RPA@r2SCAN predicts that HgHfN$_{2}$ [P3m1] has a ΔE$_{f}$ of -0.6 eV/atom. r²SCAN gives Cs$_{2}$CdClI$_{3}$ [Immm] a crystallographic density D$_{x}$ of 4.268 g/cm^3, a ⟨d$_{NN}$⟩ of 3.139 angstrom, an a-axis lattice constant of 5.447 angstrom, a lattice parameter b of 5.952 angstrom, a c-axis lattice parameter of 19.07 angstrom and a mean distance between the cadmium site and the 2 closest atoms of 2.724 angstrom. PET-MAD-S 1.6 (machine-learned potential) predicts that potassium thiogallate [C2] has an incompressibility of 17 GPa. r²SCAN gives FeRhPdMn [I-4m2] (at 3 GPa) (remark: doubtful: it relaxed to a cell whose proportions differ from the given one's by over 8%) an electronic density of states near the Fermi level (within about 0.2 eV) of 0.418 states/eV per atom, a Fermi-surface average of v$_{F}$ of 4.757 10⁵ m/s, a spin polarisation in the vicinity of the Fermi level of 23.20 % and a largest atomic spin magnetic moment of 4.002 μ_B.